Simulation summary

At the HSE06@PBE level, the (11-20) surface of Al2GaInN4 in P3m1, #156 (film thickness 6.5 Å) shows an electron affinity (EA) of 3.91 eV.